monoclinic Al2 O5 Rb4 (P2_1/c, monoclinic) by HSE06 => calculated smallest direct gap 4.09 eV
orthorhombic B6 Cu1 Se1 Te1 (Aea2, orthorhombic) by r²SCAN => magnetization M 0.00 μ_B/atom